Calculated properties

Q: What does hybrid DFT (HSE06) give for the (F_O + Y_Hf) complex in ferroelectric orthorhombic HfO2 (charge +1, spin 1/2, on the O site with 3 Hf at a mean 2.10 Å, about C1 symmetry, nucleus: Hf with 7 O at 2.09 to 2.23 Å, 2.12 Å from the atom with the most spin) (remark: the electron may be partly the host's own)?
A: The Voronoi atomic spin population ρ is -0.010 electrons, the PAW-sphere s spin population of the atom is -0.001 electrons, the p contribution to the site's PAW-sphere spin magnetisation is -0.001 electrons and the d contribution to the site's PAW-sphere spin magnetisation is -0.010 electrons.